With r²SCAN+rVV10, we obtain for the (1 3 1) surface of Nb3B3C [Cmcm] a γ_surf of 2.63 J m-2.